[r2SCAN+U] CsCuF4 [I4/mcm, #140]: ΔHf = -2.08 eV atom⁻¹
[the study of a defect in HSE06 (with r2SCAN's lattice and size correction)] beta-N4Si3, point defect Te_Si: donor level below the CBM (HSE06) = 4.22 eV, HSE06 acceptor ionisation energy of the defect, measured from the top of the valence band = 3.57 eV, ionisation energy of the defect's deepest level with respect to the nearer band edge (HSE06) = 2.20 eV
[r2SCAN, against HSE06's band edges] MgO6V2 [C2/m, #12], point defect Si_V: donor ionisation energy (EC − ED) = 3.05 eV, depth ΔE of the deepest defect level from the closer of Ec and Ev = 1.83 eV, EA − EV = 1.83 eV, classical energy barrier to non-radiative capture at the defect = 0.33 eV, acceptor-related photoluminescence band maximum ħω_max = 1.24 eV
[r2SCANh] C3Sc4 [I-43d, #220]: calculated bandgap energy = 1.04 eV
[r²SCAN] Zr5Bi [P-62m], (11-20) surface: surface energy = 1.30 J/m2
[vdW-DF3-opt2] SSb2Te2 [R-3m, #166]: calculated density = 5.95 g/cm³, decomposition energy ΔEd (compound minus competing phases) = -7 meV/atom
[r2SCAN+U] BaNpO4 [Pbcm, #57], neutral point defect Vac_O, O-rich: E_form = 3.31 eV
[r2SCANh] Cd8Be8O15S [C2]: calculated bandgap energy = 2.31 eV